crystal & symmetry & theory & result \\
\hline
tetragonal Ti$_3$AuAl$_2$ & P4/mmm & MACE-MPA-0 (machine-learned potential) & c$_{44}$ 100.5 GPa; ν (Hill average) 0.297; polycrystalline longitudinal sound velocity 5.723 km s⁻¹; polycrystalline shear wave velocity 3.076 km s⁻¹; Debye temperature Θ$_D$ from the average sound velocity 401.8 K \\
hexagonal Y$_3$AuAl$_3$Si$_2$ & P$\bar{6}$2m & SevenNet-l3i5 (machine-learned potential) & c$_{44}$ 41.38 GPa; ν (Hill average) 0.346; polycrystalline longitudinal sound velocity 4.723 km s⁻¹; polycrystalline shear wave velocity 2.290 km s⁻¹; Debye temperature Θ$_D$ from the average sound velocity 282.7 K \\
tetragonal LaNbMnGe$_2$ & I$\bar{4}$m2 & PET-OMat-S (machine-learned potential) & c$_{44}$ 56.76 GPa; ν (Hill average) 0.297 \\
rhombohedral BeCd$_4$SSe$_4$ & R3m & PET-OMAD-S+D3(BJ) (machine-learned potential) & c$_{44}$ 14.37 GPa; ν (Hill average) 0.376; polycrystalline longitudinal sound velocity 3.867 km s⁻¹; polycrystalline shear wave velocity 1.726 km s⁻¹; Debye temperature Θ$_D$ from the average sound velocity 200.1 K \\
hexagonal BaLaAu$_4$ & P6/mmm & MACE-MPA-0 (machine-learned potential) & c$_{44}$ 15.40 GPa; ν (Hill average) 0.380; polycrystalline longitudinal sound velocity 2.483 km s⁻¹; polycrystalline shear wave velocity 1.092 km s⁻¹; Debye temperature Θ$_D$ from the average sound velocity 121.9 K \\
tetragonal Ta$_2$WCo$_{12}$ & I4/m & EAM (force field) & c$_{44}$ 115.9 GPa; maximum phonon frequency at Γ (simulation cell) 280.4 cm-1; ν (Hill average) 0.387; polycrystalline longitudinal sound velocity 4.833 km s⁻¹; polycrystalline shear wave velocity 2.076 km s⁻¹; Debye temperature Θ$_D$ from the average sound velocity 304.0 K \\
rhombohedral Mn$_2$Fe$_4$Ni & R$\bar{3}$m & MACE-MPA-0 (machine-learned potential) & c$_{44}$ 65.22 GPa; ν (Hill average) 0.211; polycrystalline longitudinal sound velocity 4.878 km s⁻¹; polycrystalline shear wave velocity 2.951 km s⁻¹; Debye temperature Θ$_D$ from the average sound velocity 439.0 K \\
tetragonal Pt$_4$AgCu$_5$ & P4/mmm & PET-MAD-S 1.6 (machine-learned potential) & c$_{44}$ 89.51 GPa; ν (Hill average) 0.337; polycrystalline longitudinal sound velocity 4.118 km s⁻¹; polycrystalline shear wave velocity 2.043 km s⁻¹; Debye temperature Θ$_D$ from the average sound velocity 285.4 K \\